Relaxed structures from a DFT study of interstitial H near the interface of monoclinic ZrO2(001) on amorphous SiO2

They can include metastable forms and reference structures, such as a clean host or a free molecule. Learned potentials proposed many of the starting structures, and made any amorphous part.

A periodic cell (HO178Si39Zr50, net moment 1 μB), relaxed in r2SCAN:
268
Lattice="11.5549 0 0 0.1303 11.6515 0 0 0 26.6745" pbc="T T T"
O 0.561 4.123 0.047
O 10.602 1.854 0.097
O 2.904 8.712 0.094
O 8.023 8.917 0.107
O 3.485 11.417 0.067
O 1.184 6.809 0.204
O 6.209 4.198 0.307
O 2.799 2.296 0.496
O 9.754 5.349 0.546
O 0.601 9.389 0.495
O 7.51 0.27 0.613
Zr 5.739 11.489 0.667
O 5.477 7.067 0.78
Zr 3.547 6.822 0.994
Zr 10.087 9.084 0.986
Zr 0.803 2.254 1.238
Zr 7.828 4.526 1.233
Zr 9.196 0.794 1.397
Zr 4.77 3.213 1.393
Zr 0.144 5.634 1.592
Zr 2.433 10.183 1.554
Zr 6.87 8.047 1.67
O 1.208 0.323 1.79
O 8.379 2.713 1.811
O 3.653 4.919 1.772
O 5.913 9.811 1.897
O 10.746 7.428 2.033
O 5.504 1.46 2.372
O 10.199 10.784 2.41
O 7.801 6.213 2.47
O 0.91 3.813 2.556
O 3.31 8.441 2.588
O 8.689 8.729 2.735
O 10.901 1.757 2.755
O 6.344 4.042 2.838
O 1.734 6.324 2.822
O 3.894 11.052 2.796
O 3.541 2.862 3.243
O 10.406 5.164 3.246
O 8.183 0.561 3.29
O 1.241 9.814 3.276
O 5.923 7.64 3.51
Zr 0.207 0.005 3.683
Zr 7.191 2.312 3.716
Zr 2.64 4.647 3.736
Zr 9.569 7.03 3.74
Zr 4.876 9.427 3.778
Zr 3.995 1.062 4.046
Zr 1.782 8.008 4.148
Zr 8.728 10.391 4.107
Zr 10.931 3.385 4.171
Zr 6.364 5.734 4.184
O 1.944 0.773 4.446
O 8.917 3.058 4.532
O 4.357 5.415 4.51
O 6.707 10.099 4.492
O 11.32 7.591 4.609
O 5.886 1.329 5.06
O 1.293 3.666 5.125
O 8.266 5.978 5.144
O 10.612 10.641 5.07
O 3.66 8.316 5.192
O 11.232 1.476 5.367
O 6.646 3.805 5.423
O 2.083 6.121 5.45
O 9.026 8.447 5.411
O 4.413 10.805 5.392
O 3.599 2.079 5.938
O 1.36 9.068 5.941
O 8.327 11.407 5.947
O 10.558 4.43 5.992
O 5.989 6.651 6.085
Zr 1.585 1.744 6.335
Zr 6.323 11.043 6.348
Zr 8.526 4.084 6.397
Zr 3.951 6.403 6.427
Zr 10.93 8.681 6.392
Zr 9.961 0.415 6.738
Zr 5.338 2.767 6.753
Zr 0.755 5.11 6.814
Zr 7.747 7.398 6.825
Zr 3.119 9.726 6.788
O 2.165 11.539 7.103
O 9.025 2.25 7.168
O 4.39 4.57 7.199
O 6.764 9.195 7.157
O 11.413 6.924 7.301
O 6.217 1.055 7.698
O 1.621 3.397 7.744
O 10.941 10.359 7.689
O 8.614 5.703 7.82
O 4.018 8.019 7.822
O 0.085 1.284 7.982
O 7.052 3.646 8.042
O 4.808 10.592 8.009
O 2.446 5.969 8.098
O 9.413 8.246 8.089
O 8.851 0.068 8.554
O 4.281 2.441 8.609
O 1.987 9.352 8.554
O 11.204 4.758 8.673
O 6.675 7.079 8.741
Zr 1.078 11.194 8.947
Zr 7.934 1.877 8.952
Zr 3.32 4.247 9.041
Zr 5.697 8.875 9.013
Zr 10.294 6.577 9.153
Zr 4.684 0.601 9.356
Zr 0.097 2.921 9.399
Zr 9.437 9.909 9.397
Zr 7.126 5.244 9.496
Zr 2.483 7.599 9.503
O 2.678 0.243 9.763
O 7.437 9.59 9.791
O 9.662 2.452 9.894
O 5.114 4.901 9.943
O 0.525 7.179 10.008
O 6.606 0.82 10.314
O 2.037 3.125 10.319
O 11.317 10.189 10.274
O 8.988 5.437 10.477
O 4.404 7.793 10.484
O 0.367 0.992 10.578
O 7.366 3.3 10.598
O 5.161 10.278 10.622
O 2.824 5.595 10.727
O 9.743 7.969 10.808
O 4.336 1.579 11.203
O 2.127 9.015 11.178
O 9.014 11.044 11.187
O 11.278 3.846 11.293
Zr 2.181 1.358 11.577
O 6.718 6.15 11.61
Zr 9.281 3.651 11.656
Zr 4.714 5.899 11.741
Zr 7.111 10.521 11.689
Zr 0.093 8.335 11.814
Zr 6.193 2.189 11.864
Zr 10.789 11.623 11.911
Zr 3.875 9.407 11.969
Zr 1.581 4.447 12.14
H 3.954 0.085 12.317
O 7.558 8.803 12.445
Zr 8.459 7.062 12.456
O 3.216 11.323 12.472
O 5.045 3.838 12.605
O 1.47 7.133 12.76
O 11.034 9.918 12.807
O 9.721 1.65 12.926
O 7.293 0.656 12.981
O 2.643 2.828 13.044
O 7.664 3.071 13.138
O 4.071 7.722 13.119
O 0.754 0.565 13.167
O 9.408 4.961 13.182
O 10.535 7.109 13.25
O 5.535 10.599 13.198
O 3.256 5.436 13.362
Si 8.315 1.713 13.745
Si 4.105 3.043 13.69
O 0.456 4.846 13.691
Si 2.733 6.934 13.71
O 4.881 1.552 13.782
Si 10.652 5.627 14.003
O 1.671 9.869 14.318
Si 5.159 -0.001 14.406
O 8.16 7.004 14.465
Si 0.91 11.342 14.521
O 10.97 11.109 15.147
O 4.03 3.586 15.162
O 2.392 7.464 15.215
O 4.057 11.045 15.22
O 8.267 1.701 15.375
O 6.26 0.203 15.548
O 10.502 5.422 15.609
Si 1.663 8.857 15.618
O 9.099 9.201 15.607
O 1.631 0.403 15.723
Si 8.359 7.757 15.862
O 0.107 8.717 16.019
Si 10.491 9.856 16.078
Si 6.982 1.39 16.364
Si 2.974 11.193 16.39
O 6.915 7.959 16.54
O 6.066 2.727 16.576
Si 4.689 3.605 16.619
O 2.461 9.69 16.774
O 4.865 5.174 16.947
Si 10.393 5.915 17.142
O 9.197 6.999 17.06
O 3.568 2.975 17.588
O 0.235 6.593 17.606
O 10.342 10.414 17.574
O 3.458 0.316 17.653
O 4.685 7.763 17.736
O 7.308 0.785 17.827
Si 6.188 8.394 17.896
O 6.403 9.988 18.001
Si 4.281 6.215 18.052
O 2.696 6.072 18.243
O 10.138 4.76 18.298
Si 3.118 1.693 18.445
O 1.539 1.706 18.755
Si 1.25 6.439 18.848
Si 7.128 11.177 18.831
Si 10.176 10.703 19.142
O 6.744 7.771 19.303
O 5.032 5.762 19.407
O 10.835 0.416 19.499
O 8.579 10.784 19.466
O 1.348 7.816 19.673
O 4.027 1.736 19.762
Si 10.832 4.438 19.763
O 0.671 5.273 19.813
Si 0.411 1.494 19.905
O 11.173 2.888 20.038
O 10.879 9.512 19.992
O 6.04 11.501 19.983
Si 6.232 6.511 20.178
O 7.469 5.512 20.407
O 1.869 10.228 20.509
Si 0.769 9.024 20.55
Si 4.87 0.804 20.767
O 9.882 4.872 21.007
O 1.207 1.01 21.257
O 3.715 0.006 21.622
O 5.861 1.765 21.594
Si 8.412 5.035 21.631
O 5.584 6.9 21.623
Si 2.238 11.345 21.644
O 5.3 4.268 22.07
O 0.593 8.58 22.103
O 7.813 3.613 22.206
Si 6.3 3.048 22.445
Si 5.114 5.762 22.679
O 8.379 6.195 22.789
O 1.752 10.709 23.08
O 3.611 5.884 23.196
Si 0.783 9.429 23.467
O 6.101 2.53 23.976
O 6.075 5.877 23.979
O 10.903 9.91 24.015
Si 7.479 6.638 24.083
O 7.228 8.214 24.315
O 10.225 0.704 24.39
O 1.72 4.736 24.403
O 11.361 2.998 24.469
O 8.392 10.477 24.543
O 3.566 1.451 24.636
Si 3.237 5.209 24.631
O 1.367 8.485 24.644
O 10.795 5.517 24.816
Si 9.916 10.857 24.857
Si 4.836 2.459 24.96
O 4.153 3.915 25.003
Si 0.348 4.386 25.114
Si 11.204 1.618 25.254
Si 7.38 9.479 25.338
O 8.229 6.064 25.409
O 1.146 1.052 25.696
O 3.463 6.243 25.799
Si 9.787 6.25 25.845
O 6.04 10.266 25.753
Si 2.777 1.093 26.015
O 10.229 7.766 26.061
Si 1.404 8.292 26.244
O 5.265 1.853 26.419
O 10.064 10.854 26.477

A periodic cell (HO178Si39Zr50, net moment 1 μB), relaxed in r2SCAN:
268
Lattice="11.5549 0 0 0.1303 11.6515 0 0 0 26.6745" pbc="T T T"
O 10.599 1.856 0.102
O 0.557 4.124 0.051
O 2.903 8.711 0.09
O 8.02 8.918 0.104
O 3.481 11.418 0.064
O 1.182 6.81 0.198
O 6.212 4.195 0.306
O 2.8 2.297 0.503
O 9.751 5.352 0.544
O 0.601 9.391 0.493
O 7.509 0.267 0.622
Zr 5.736 11.491 0.669
O 5.476 7.059 0.791
Zr 3.543 6.822 0.994
Zr 10.087 9.085 0.982
Zr 0.802 2.256 1.242
Zr 7.83 4.527 1.233
Zr 9.197 0.795 1.401
Zr 4.774 3.214 1.395
Zr 0.146 5.636 1.592
Zr 2.435 10.187 1.55
Zr 6.873 8.046 1.668
O 1.209 0.326 1.79
O 8.383 2.716 1.812
O 3.652 4.916 1.77
O 5.91 9.806 1.888
O 10.747 7.428 2.028
O 5.511 1.465 2.373
O 10.206 10.786 2.412
O 7.808 6.216 2.47
O 0.918 3.816 2.564
O 3.315 8.447 2.583
O 8.693 8.734 2.73
O 10.907 1.761 2.762
O 6.35 4.048 2.839
O 1.742 6.33 2.814
O 3.901 11.063 2.786
O 8.196 0.569 3.297
O 3.559 2.87 3.263
O 10.417 5.168 3.251
O 1.252 9.822 3.278
O 5.938 7.648 3.516
Zr 0.216 0.011 3.689
Zr 7.2 2.318 3.716
Zr 2.648 4.653 3.737
Zr 9.574 7.034 3.738
Zr 4.88 9.431 3.768
Zr 4.005 1.063 4.052
Zr 1.787 8.01 4.143
Zr 8.744 10.394 4.104
Zr 10.943 3.39 4.181
Zr 6.373 5.738 4.186
O 1.954 0.787 4.448
O 8.927 3.066 4.533
O 4.364 5.428 4.504
O 6.716 10.116 4.473
O 11.324 7.604 4.601
O 5.9 1.334 5.059
O 1.312 3.668 5.139
O 8.275 5.984 5.144
O 10.624 10.649 5.071
O 3.665 8.318 5.184
O 11.242 1.485 5.377
O 6.654 3.808 5.423
O 2.088 6.127 5.443
O 9.031 8.458 5.403
O 4.417 10.808 5.376
O 1.364 9.068 5.94
O 3.622 2.054 5.977
O 10.573 4.428 6.003
O 8.342 11.404 5.953
O 5.996 6.645 6.091
Zr 1.599 1.751 6.343
Zr 6.337 11.049 6.325
Zr 8.539 4.08 6.402
Zr 3.956 6.406 6.425
Zr 10.932 8.692 6.388
Zr 9.964 0.436 6.748
Zr 5.365 2.78 6.764
Zr 0.771 5.119 6.823
Zr 7.753 7.409 6.821
Zr 3.12 9.729 6.772
O 6.767 9.204 7.137
O 2.164 11.54 7.095
O 9.028 2.255 7.174
O 4.383 4.559 7.186
O 11.417 6.928 7.284
O 6.226 1.05 7.693
O 10.946 10.372 7.691
O 1.656 3.399 7.77
O 8.632 5.707 7.818
O 4.02 8.032 7.809
O 0.106 1.301 8.002
O 7.061 3.649 8.038
O 4.812 10.597 7.976
O 2.465 5.977 8.088
O 9.421 8.26 8.083
O 8.877 0.1 8.579
O 2.001 9.376 8.553
O 4.341 2.467 8.69
O 11.244 4.775 8.685
O 6.706 7.117 8.731
Zr 1.083 11.204 8.943
Zr 7.955 1.9 9.007
Zr 3.339 4.257 9.048
Zr 5.705 8.877 9.006
Zr 10.299 6.583 9.149
Zr 4.724 0.569 9.282
Zr 0.153 2.945 9.416
Zr 9.443 9.921 9.395
Zr 7.174 5.265 9.484
Zr 2.497 7.62 9.5
O 2.678 0.302 9.744
O 7.437 9.622 9.783
O 9.708 2.552 9.863
O 5.116 4.996 9.897
O 0.526 7.177 9.992
O 6.584 0.86 10.309
O 11.321 10.21 10.275
O 2.062 3.148 10.389
O 9.025 5.491 10.494
O 4.416 7.824 10.462
O 0.364 1 10.622
O 7.328 3.451 10.591
O 5.157 10.327 10.585
O 2.824 5.634 10.693
O 9.763 8.009 10.804
O 2.097 8.963 11.178
O 9.007 11.067 11.182
O 4.358 1.442 11.269
O 11.365 3.862 11.34
Zr 2.142 1.251 11.635
O 6.734 6.193 11.611
Zr 9.262 3.594 11.667
Zr 4.744 5.961 11.696
Zr 7.111 10.535 11.695
H 4.343 0.623 11.816
Zr 0.099 8.326 11.792
Zr 6.336 2.248 11.904
Zr 10.763 11.611 11.936
Zr 3.841 9.54 11.969
Zr 1.559 4.629 12.119
Zr 8.487 7.066 12.442
O 7.581 8.823 12.437
O 3.091 11.303 12.391
O 5.031 3.849 12.526
O 1.48 6.949 12.635
O 11.029 9.906 12.802
O 7.33 0.642 13.031
O 9.746 1.656 12.984
O 2.577 2.887 12.951
O 4.011 7.805 13.1
O 0.708 0.618 13.22
O 9.417 4.972 13.165
O 5.502 10.643 13.16
O 7.675 3.091 13.256
O 3.312 5.46 13.347
O 10.573 7.11 13.258
Si 4.06 3.082 13.606
O 4.841 1.591 13.729
O 0.471 4.835 13.733
Si 2.729 6.947 13.661
Si 8.338 1.7 13.803
Si 10.65 5.615 14.008
O 1.605 9.884 14.318
Si 5.093 0.047 14.356
O 8.171 7.011 14.449
Si 0.855 11.356 14.549
O 3.975 3.578 15.1
O 2.287 7.458 15.141
O 3.974 11.095 15.148
O 10.901 11.119 15.138
O 8.257 1.663 15.43
O 6.174 0.233 15.526
O 10.473 5.41 15.61
Si 1.615 8.86 15.604
O 9.057 9.213 15.619
O 1.559 0.379 15.78
Si 8.341 7.754 15.855
O 11.624 8.745 16.047
Si 10.442 9.874 16.091
Si 6.923 1.388 16.361
Si 2.947 11.18 16.375
O 6.021 2.74 16.541
O 6.889 7.931 16.524
Si 4.63 3.596 16.562
O 2.476 9.657 16.738
O 4.79 5.166 16.899
Si 10.375 5.916 17.139
O 9.186 7.006 17.054
O 3.518 2.947 17.532
O 3.449 0.288 17.638
O 0.226 6.587 17.589
O 10.301 10.44 17.582
O 4.665 7.747 17.726
O 7.222 0.784 17.829
Si 6.168 8.375 17.882
Si 4.258 6.198 18.034
O 6.384 9.968 17.988
O 10.118 4.771 18.302
O 2.678 6.076 18.265
Si 3.098 1.673 18.417
O 1.523 1.672 18.748
Si 1.227 6.454 18.845
Si 7.081 11.166 18.828
Si 10.136 10.722 19.152
O 6.73 7.753 19.286
O 5.043 5.724 19.364
O 10.796 0.433 19.509
O 8.537 10.8 19.467
O 4.018 1.738 19.727
O 1.309 7.843 19.651
Si 10.818 4.449 19.763
O 0.645 5.299 19.821
Si 0.391 1.496 19.9
O 11.175 2.901 20.022
O 10.842 9.532 20.001
O 5.991 11.47 19.983
Si 6.219 6.489 20.155
O 7.46 5.501 20.403
Si 0.737 9.041 20.545
O 1.837 10.245 20.504
Si 4.843 0.807 20.751
O 9.87 4.865 21.013
O 1.176 1.022 21.262
O 3.683 0.03 21.615
O 5.847 1.765 21.567
Si 8.399 5.03 21.631
O 5.554 6.883 21.592
Si 2.209 11.358 21.642
O 5.283 4.26 22.067
O 0.577 8.586 22.098
O 7.798 3.61 22.206
Si 6.285 3.04 22.434
Si 5.101 5.758 22.668
O 8.369 6.196 22.782
O 1.735 10.715 23.077
O 3.602 5.882 23.195
Si 0.772 9.431 23.464
O 6.088 2.511 23.961
O 6.066 5.886 23.963
O 10.892 9.908 24.017
Si 7.473 6.642 24.076
O 7.224 8.218 24.312
O 10.223 0.706 24.393
O 1.721 4.728 24.41
O 11.354 3.001 24.474
O 8.385 10.484 24.544
O 3.556 1.455 24.638
Si 3.237 5.207 24.632
O 1.362 8.488 24.639
O 10.796 5.521 24.817
Si 9.911 10.86 24.858
Si 4.832 2.456 24.957
O 4.16 3.917 25.001
Si 0.345 4.387 25.118
Si 11.2 1.621 25.258
Si 7.375 9.482 25.337
O 8.226 6.065 25.401
O 1.142 1.059 25.703
O 3.465 6.242 25.799
Si 9.783 6.253 25.841
O 6.036 10.271 25.753
Si 2.774 1.097 26.019
O 10.225 7.769 26.059
Si 1.403 8.294 26.24
O 5.264 1.852 26.416
O 10.061 10.857 26.478

A periodic cell (HO178Si39Zr50, charge -1), relaxed in r2SCAN:
268
Lattice="11.5549 0 0 0.1303 11.6515 0 0 0 26.6745" pbc="T T T"
O 0.548 4.119 0.047
O 10.607 1.843 0.097
O 2.902 8.711 0.079
O 8.022 8.908 0.098
O 3.493 11.419 0.06
O 1.187 6.802 0.19
O 6.236 4.201 0.314
O 2.803 2.298 0.494
O 9.738 5.353 0.519
O 0.601 9.383 0.488
O 7.513 0.267 0.616
Zr 5.74 11.489 0.69
O 5.479 7.074 0.77
Zr 3.551 6.823 0.986
Zr 10.089 9.077 0.984
Zr 0.808 2.248 1.241
Zr 7.849 4.516 1.251
Zr 9.202 0.783 1.405
Zr 4.791 3.215 1.403
Zr 0.147 5.63 1.587
Zr 2.442 10.18 1.55
Zr 6.879 8.036 1.674
O 1.217 0.317 1.78
O 8.4 2.704 1.821
O 3.671 4.92 1.758
O 5.937 9.807 1.897
O 10.751 7.421 2.021
O 5.519 1.454 2.372
O 10.212 10.774 2.407
O 0.923 3.811 2.55
O 7.809 6.209 2.473
O 3.325 8.438 2.574
O 8.7 8.723 2.732
O 10.915 1.749 2.756
O 6.361 4.031 2.849
O 1.745 6.321 2.804
O 3.916 11.053 2.775
O 3.566 2.867 3.24
O 10.404 5.153 3.222
O 8.197 0.553 3.29
O 1.259 9.813 3.269
O 5.935 7.636 3.507
Zr 0.225 0.005 3.69
Zr 7.217 2.309 3.734
Zr 2.656 4.65 3.733
Zr 9.584 7.029 3.745
Zr 4.894 9.429 3.778
Zr 4.016 1.061 4.048
Zr 1.801 8.004 4.148
Zr 8.748 10.386 4.119
Zr 10.951 3.385 4.175
Zr 6.382 5.731 4.198
O 1.966 0.78 4.427
O 8.941 3.041 4.544
O 4.376 5.41 4.504
O 6.726 10.098 4.49
O 11.337 7.584 4.601
O 5.911 1.329 5.062
O 1.315 3.67 5.11
O 8.288 5.982 5.141
O 10.635 10.645 5.068
O 3.679 8.321 5.179
O 11.257 1.481 5.372
O 6.679 3.806 5.435
O 2.105 6.124 5.434
O 9.05 8.451 5.406
O 4.433 10.814 5.374
O 3.628 2.074 5.936
O 1.378 9.064 5.928
O 8.352 11.416 5.946
O 10.579 4.45 5.965
O 6.01 6.652 6.082
Zr 1.611 1.743 6.339
Zr 8.557 4.084 6.415
Zr 3.967 6.399 6.433
Zr 10.953 8.682 6.399
Zr 6.342 11.047 6.356
Zr 9.984 0.421 6.756
Zr 5.366 2.767 6.771
Zr 0.783 5.104 6.818
Zr 7.769 7.401 6.835
Zr 3.138 9.731 6.786
O 6.792 9.198 7.142
O 2.174 11.538 7.076
O 9.079 2.271 7.202
O 4.436 4.575 7.196
O 11.454 6.928 7.303
O 6.255 1.056 7.708
O 1.651 3.387 7.712
O 10.962 10.362 7.687
O 8.636 5.702 7.815
O 4.04 8.021 7.801
O 0.115 1.281 8.004
O 4.831 10.605 7.985
O 7.086 3.643 8.063
O 2.478 5.945 8.082
O 9.447 8.243 8.081
O 2.016 9.372 8.537
O 8.877 0.082 8.554
O 4.323 2.457 8.615
O 11.203 4.731 8.636
O 6.709 7.084 8.741
Zr 7.978 1.893 8.996
Zr 5.721 8.886 9.018
Zr 1.13 11.214 8.966
Zr 3.352 4.243 9.054
Zr 10.324 6.567 9.151
Zr 4.729 0.604 9.374
Zr 0.153 2.921 9.418
Zr 9.479 9.918 9.402
Zr 7.142 5.25 9.517
Zr 2.539 7.611 9.518
O 2.725 0.31 9.705
O 7.48 9.6 9.778
O 9.711 2.421 9.972
O 5.147 4.871 9.979
O 0.547 7.073 10.035
O 6.639 0.876 10.337
O 2.006 3.229 10.274
O 11.369 10.204 10.266
O 4.461 7.837 10.439
O 9.009 5.464 10.48
O 0.456 1.012 10.636
O 7.418 3.34 10.626
O 5.222 10.339 10.563
O 2.9 5.686 10.709
O 9.784 8.003 10.789
O 2.124 8.875 11.123
O 4.347 1.578 11.234
O 9.07 11.062 11.17
O 11.305 3.954 11.29
O 6.738 6.152 11.648
Zr 2.313 1.264 11.689
Zr 9.288 3.662 11.684
Zr 7.147 10.564 11.667
Zr 4.736 5.84 11.809
Zr 0.128 8.364 11.781
Zr 10.709 0.016 11.924
Zr 6.185 2.239 11.925
Zr 3.9 9.531 11.933
Zr 1.491 4.785 12.072
O 2.916 11.125 12.271
Zr 8.48 7.1 12.449
O 7.602 8.844 12.44
O 4.918 3.763 12.623
O 2.458 3.188 12.738
O 1.478 7.036 12.714
O 11.094 9.949 12.79
O 9.748 1.694 12.95
O 7.376 0.632 12.966
O 7.704 3.088 13.147
O 4.045 7.853 13.13
O 5.517 10.615 13.132
O 9.406 5.013 13.173
O 0.704 0.691 13.268
O 10.554 7.156 13.258
O 3.31 5.537 13.4
H 3.106 1.402 13.578
Si 3.854 2.769 13.584
O 0.443 4.895 13.735
Si 2.757 7.021 13.705
O 5.207 1.625 13.8
Si 8.331 1.716 13.758
Si 10.638 5.671 14.019
Si 5.208 0.034 14.329
O 1.613 9.948 14.372
O 8.191 7.027 14.463
Si 0.867 11.422 14.58
O 3.742 3.338 15.081
O 4.002 11.246 15.1
O 2.325 7.529 15.193
O 10.91 11.161 15.161
O 8.2 1.708 15.386
O 6.284 0.066 15.533
O 10.447 5.442 15.618
O 9.125 9.212 15.627
Si 1.672 8.938 15.653
O 1.564 0.426 15.832
Si 8.373 7.777 15.86
Si 10.479 9.921 16.122
O 0.142 8.831 16.163
Si 6.887 1.341 16.323
Si 3.006 11.265 16.352
O 5.894 2.636 16.489
Si 4.504 3.516 16.473
O 6.912 7.982 16.498
O 4.687 5.114 16.722
O 2.593 9.73 16.743
Si 10.372 5.931 17.149
O 9.183 7.024 17.086
O 3.519 0.359 17.624
O 3.467 3.009 17.609
O 0.231 6.587 17.59
O 4.677 7.69 17.65
O 10.27 10.517 17.596
O 7.21 0.782 17.815
Si 4.26 6.133 17.916
Si 6.156 8.363 17.851
O 6.343 9.955 18.013
O 10.124 4.777 18.308
O 2.692 6.07 18.26
Si 3.093 1.694 18.446
O 1.516 1.608 18.773
Si 1.244 6.456 18.835
Si 7.057 11.168 18.816
O 5.111 5.616 19.196
O 6.716 7.711 19.243
Si 10.108 10.737 19.172
O 8.507 10.798 19.48
O 10.761 0.438 19.585
O 1.32 7.849 19.642
O 3.993 1.757 19.774
Si 10.831 4.455 19.762
O 0.655 5.311 19.823
Si 0.386 1.487 19.929
O 11.199 2.91 20.024
O 10.831 9.524 19.982
O 5.97 11.482 19.974
Si 6.204 6.418 20.065
O 7.457 5.462 20.37
Si 0.728 9.043 20.532
O 1.818 10.257 20.505
Si 4.833 0.807 20.765
O 9.875 4.862 21.011
O 1.172 1.027 21.297
O 5.475 6.81 21.473
O 3.679 0.015 21.628
O 5.856 1.736 21.595
Si 8.396 5.029 21.61
Si 2.203 11.355 21.652
O 5.269 4.222 22.057
O 0.566 8.583 22.085
O 7.797 3.616 22.209
Si 6.291 3.026 22.441
Si 5.078 5.734 22.615
O 8.361 6.223 22.732
O 1.732 10.7 23.083
O 3.59 5.86 23.173
Si 0.762 9.418 23.458
O 6.061 5.916 23.89
O 6.108 2.516 23.975
Si 7.471 6.661 24.034
O 10.882 9.897 24.007
O 7.218 8.233 24.294
O 10.232 0.696 24.388
O 1.73 4.711 24.415
O 11.354 2.994 24.469
O 8.382 10.488 24.545
O 3.572 1.459 24.638
Si 3.244 5.205 24.626
O 1.353 8.474 24.631
O 10.803 5.518 24.802
Si 9.91 10.853 24.857
Si 4.845 2.46 24.965
O 4.178 3.924 24.997
Si 0.346 4.38 25.114
Si 11.208 1.612 25.255
O 8.232 6.072 25.344
Si 7.372 9.484 25.339
O 1.153 1.052 25.688
O 3.471 6.252 25.779
Si 9.779 6.253 25.817
O 6.035 10.27 25.76
Si 2.783 1.096 26.016
O 10.227 7.765 26.048
Si 1.402 8.287 26.236
O 5.274 1.859 26.424
O 10.065 10.847 26.474
